Calculated properties

At the r²SCAN+rVV10 level, K₂AsO₂(N₃) [Ama2] shows a net spin moment of 0.00 μB per atom.